Calculated properties

α-Sr2CrO4, element: Cr; PBEsol+U+V (U and V by linear response); maximum local magnetic moment (PBEsol+U+V): 1.71 μB
LiCr2Mo3O12 (space group P-1), element: Mo; PBEsol+U+V (U and V by linear response); maximum local magnetic moment (PBEsol+U+V): 2.52 μB